Calculated properties

vdW-DF3-opt2 run on Tl₃SCl (space group C2/m, No. 12) finished: energy of formation = -0.6 eV per atom
Boltzmann equation in PET-OMAD, on a structure that the potential relaxed and DFT didn't run on NbScO₄ (space group C2/m, No. 12), temperature: 300 finished: mean lattice thermal conductivity at 300 K by the Boltzmann equation in a learned potential = 7.94 W/(m K), lattice thermal conductivity in its best direction at 300 K by the Boltzmann equation in a learned potential = 11.95 W/(m K), lattice thermal conductivity in its worst direction at 300 K by the Boltzmann equation in a learned potential = 5.49 W/(m K), ratio of the best direction's lattice thermal conductivity to the worst's at 300 K by the Boltzmann equation in a learned potential = 2.18, mean lattice thermal conductivity with one isotope of each element at 300 K by the Boltzmann equation in a learned potential = 7.94 W/(m K), mean width of the phonons, as a share of their frequency, at 300 K by the Boltzmann equation in a learned potential = 2.4 %